Simulation summary

Crystal	Symmetry	System	Functional	Remark	Result
amorphous indium-zinc oxide (5:1 In:Zn)	-	O atom (bonded to 3 In; 3.18 Å from the defect) at interstitial H (charge +1; as a hydroxyl; nearest metals In at 2.6 Å, In at 2.8 Å, In at 2.9 Å, In at 2.9 Å and In at 3.1 Å)	HSE06 on r²SCAN geometries	such values missed their lab check; a learned potential made the glass	C_Q(¹⁷O) 5.31 MHz
an α-In2Se3-type monolayer of GaInSe2Te (Se-Ga-Te-In-Se from the bottom)	-	the polar form is the one with its fourfold metal below, in a form that is polar, but stacked as AbBaC, on its own relaxed lattice	r2SCAN	not checked against measurements; rough, as the gap is nearly or fully closed; the gap closes away from the polar form, so it's sensitive to the k-mesh	relative energy with respect to the polar structure -4.40 meV per 5-atom cell
ferroelectric LiNbO3	R3c	Ir on Li's site	DD-RSH-CAM	-	d$_{NN}$(Ir–O) at q = +6 1.82 Å; distance of the Ir atom from the lattice site, charge +6 0.30 Å; d$_{NN}$(Ir–O) at q = +5 1.87 Å; distance of the Ir atom from the lattice site, charge +5 0.22 Å; d$_{NN}$(Ir–O) at q = +4 1.85 Å; distance of the Ir atom from the lattice site, charge +4 0.25 Å
amorphous In-Ga-Zn oxide (In:Ga:Zn = 1:4:1)	-	O atom (bonded to 1 In, 2 Ga and 1 Zn; 3.37 Å from the defect) at interstitial H (charge -1; as a hydroxyl; nearest metals Ga at 2.4 Å, In at 2.7 Å, Ga at 3.0 Å, Ga at 3.3 Å and Ga at 3.4 Å)	LAK on r²SCAN geometries	such values missed their lab check; a learned potential made the glass; metals trap two of the electrons, and in HSE06 such forms are almost never as stable as charge +1; includes a lasting rearrangement of the glass; the sign means little, as η is near 1	C_Q(¹⁷O) 2.08 MHz
formation of [Co(C$_{2}$H$_{7}$NO)$_{2}$(H$_{2}$O)$_{2}$]³⁺ from [Co(C$_{2}$H$_{7}$NO)(H$_{2}$O)$_{4}$]³⁺ and C$_{2}$H$_{7}$NO in aqueous solution with release of 2 H$_{2}$O	-	ligand, in any protonation state: ethanolamine	ωB97M-V/SMD//B3LYP-D4 with 12 explicit outer waters	this method missed its lab check; the method's mean absolute error on like measurements is 2.5 log units	log10 K$_{assoc}$ at T = 25 °C 12.1; standard free energy of reaction (ΔG°_r, 25 °C) -69.3 kJ/mol
polar orthorhombic (Pca21) HfO2 with Sr on 6.25% of the cation sites and W on 6.25% of the cation sites	-	stress-free, one quasi-random Hf28Sr2W2O64 cell, single domain, axis 1 the long one and 3 along the polarization as counted from fluorite	PBEsol	not checked against measurements	C$_{44}$ 82 GPa; C$_{55}$ 78 GPa; C$_{66}$ 115 GPa
TiN(111), with a full layer of NH in the places of the next N	-	surface Ti atom (bonded to 3 N, and to O of the adsorbate; 0.7 Å above the adsorbate-free surface's top heavy atom) beside intact adsorbed OH, coverage 1.08 per nm²	PBEsol ΔSCF on r²SCAN+rVV10 geometries	its lab check passed, but had no case like this; an idealized termination; its calibration, in a metal, may not carry over; a bond of the surface opens	E$_{B}$(Ti 2p3/2) (E$_{F}$ = 0, calibrated to one experimental line) 455.62 eV
protonolysis channel of the gas-phase PtCl2(CO)2 + CH3C(O)OH reaction leading to Pt(CH3C(O)O)Cl(CO)2 + HCl	-	-	transition-state theory with Eckart tunneling on PBE0-D3(BJ)//ωB97X-D3(BJ)	the same calculation in ωB97M-V missed its lab check on rates	base-10 logarithm of the limiting high-pressure rate constant k$_{∞}$ in cm³ molecule⁻¹ s⁻¹ at 100 °C -20.4; base-10 logarithm of the limiting high-pressure rate constant k$_{∞}$ in cm³ molecule⁻¹ s⁻¹ at 200 °C -18.9; base-10 logarithm of the limiting high-pressure rate constant k$_{∞}$ in cm³ molecule⁻¹ s⁻¹ at 300 °C -18.2; base-10 logarithm of the limiting high-pressure rate constant k$_{∞}$ in cm³ molecule⁻¹ s⁻¹ at 400 °C -17.8
GaAs:Hg (F-43m, N_Hg = 6.9×10²⁰ cm⁻³, 3.12% of Ga sites)	-	periodic array of neutral dopants, at the undoped r2SCAN lattice, no spin-orbit coupling	LAK on r²SCAN geometries	not checked against measurements	distance of the Fermi level below the top of the valence band when as many holes are added to the undoped host's rigid bands 0.222 eV; rigid-band DOS at E$_{F}$ of the host at the same p-type carrier concentration 4.9e+21 per eV per cm³
the gas-phase dissociative ionization e⁻ + VH(vinyl)3 → VH(vinyl)2⁺ (rearranged) + C2H3 + 2 e⁻	-	-	PBE0-D3(BJ)//ωB97X-D3(BJ)	not checked against measurements	0 K thermochemical threshold energy 7.72 eV
Q³ α-cristobalite SiO$_{2}$(101) surface (4.9 SiOH nm⁻²)	-	gain peak (mostly the antisymmetric C-H stretch of CH2 bonded to two C) in the infrared difference spectrum (after less before, reacting groups only, field normal to the surface, 20 cm-1 line width) of the step O-H* + SiMe3(NC4H8) → O-SiMe2(NC4H8)* + CH4, 1.6 nm² cell	r²SCAN+rVV10	such values missed their lab check in r2SCAN+rVV10; the product may have lower forms	vibrational frequency in the harmonic approximation 3108 1/cm
reaction Ni(tmeda)Cl2* → Ni(tmeda)Cl* + Cl* on Ni/Si-terminated NiSi(111) precovered with 3.9 I per nm²	-	1.54 nm² cell, tmeda: tetramethylethylenediamine	rev-vdW-DF2	-	Ni-Cl bond length in the transition state (breaking bond) 2.71 Å; magnitude of the TS imaginary frequency with the slab atoms held fixed 23 1/cm; net Bader charge on the adsorbate in the activated complex -0.36 e; ΔE$_{ZPE}$‡ for the forward reaction 0.00 eV